Compound & System & Functional & Remark & Nearest-neighbour Si_ads–Ta_surf distance [Å] & Nearest-neighbour H_ads–Ta_surf distance [Å] & Carbon–hydrogen bond length in the adsorbate [Å] & Carbon–silicon bond length in the adsorbate [Å] & Longest intra-adsorbate Si-H bond length [Å] \\
\hline
SiH2CH3 adsorbate on Si-terminated TaSi2(10-12) bearing 17.7 Ta atoms nm⁻² & surface cell area 1.53 nm² & rev-vdW-DF2 & an adsorbed state may be short-lived; the layer has a lower arrangement that the search missed & 2.60 & 1.98 & 1.10 & 1.89 & 1.86 \\